## Ni_n (n = 6) on bare rutile-phase TiO₂(110), lowest form found, unreacted with the surface
rev-vdW-DF2 results
remark: the same calculation in r2SCAN+rVV10 missed its lab check; the program warned about an electronic state; depends on the slab's thickness
E_detach (one atom to an isolated adatom): 0.98 eV
E_b/n relative to isolated gas-phase atoms (positive = bound): 3.46 eV

## an N dangling bond (backed by two Ga and one Al) with added F near the interface of Si3N4 on the polar faces of Al0.25Ga0.75N, 1.1 Å into the Al0.25Ga0.75N from interface 2, the N face, (000-1), of Al0.25Ga0.75N against Si3N4
HISS results
remark: one site in one model; the site was built around H, so may be tight; a lower structure may be missing; not checked against measurements
binding energy of F relative to a free F atom (positive if bound), charge state 0 before and after binding: 2.41 eV

## H₂O* on Ir(211) at an EtCp precoverage of 1.6 nm⁻², 1.82 nm² cell
rev-vdW-DF2 results
remark: this method missed its lab check on clean surfaces
adsorption energy (negative values indicate binding): -0.63 eV

## Si_Ga point defect in suspended monolayer GaTe
HSE06 results
remark: such values missed their lab check
(0/+) charge transition level above the VBM: 1.64 eV
donor ionization energy (0/+): 0.53 eV
vacuum-referenced (+1/0) charge transition level: -4.09 eV
acceptor ionization energy (−/0): 1.96 eV
(−/0) charge transition level below the CBM: 0.21 eV
vacuum-referenced (0/-1) charge transition level: -3.77 eV

## amorphous ternary oxide containing indium and gallium in a mole ratio of 1 to 2, O atom (neighbours Ga at 1.77 Å (which has 4 O), In at 2.01 Å (5 O)), defect-free, quenched sample 4, 1 eV broadening, energy scale calibrated to ZnO's measured peak
LAK with a full core hole on r²SCAN geometries results
remark: not checked against measurements; a learned potential made the glass
O K-edge absorption cross section at the 1st of 3 peaks: 0.75 Mb
σ_abs at O K-edge peak 2 of 3: 0.84 Mb
O K-edge NEXAFS cross section at the 3rd of 3 maxima: 0.47 Mb

## clean Ta(110), N atom (bonded to 2 C and Si, and to Ta of the surface; one of 2 alike) of intact adsorbed SiMe2(NMe2)2, coverage 0.81 per nm²
r²SCAN on r²SCAN+rVV10 geometries results
remark: at best metastable, as a reacted form is lower
Bader effective charge of nitrogen in the ground state: -1.50 e
atoms-in-molecules (AIM) charge on N with the core vacancy present and its charge counted: -1.33 e
Bader electrons gained by the adsorbate upon core-hole creation (overestimates the charge transfer): 0.44

## gaseous NbF5(PMe3), name: pentafluoro(trimethylphosphine)niobium
binary-encounter-Bethe (BEB) theory on G0W0 levels//ωB97X-D3(BJ) results
remark: not checked against measurements
rate coefficient for ionization by electron impact (Maxwell–Boltzmann distribution, k_BT_e = 2 eV): 1.9e-16 m³/s
rate coefficient for ionization by electron impact (Maxwell–Boltzmann distribution, k_BT_e = 3 eV): 2.1e-15 m³/s
rate coefficient for ionization by electron impact (Maxwell–Boltzmann distribution, k_BT_e = 5 eV): 1.8e-14 m³/s
rate coefficient for ionization by electron impact (Maxwell–Boltzmann distribution, k_BT_e = 10 eV): 1.2e-13 m³/s

## amorphous ternary oxide containing gallium and zinc in a mole ratio of 5 to 1, O atom (neighbours Ga at 1.88 Å (which has 5 O), Ga at 1.88 Å (4 O), Ga at 1.97 Å (5 O)), defect-free, quenched sample 1, 1 eV broadening, energy scale calibrated to ZnO's measured peak
r²SCAN with a full core hole results
remark: not checked against measurements; a learned potential made the glass
O K-edge absorption cross section at the 1st of 3 peaks: 1.52 Mb
σ_abs at O K-edge peak 2 of 3: 0.98 Mb
O K-edge NEXAFS cross section at the 3rd of 3 maxima: 0.55 Mb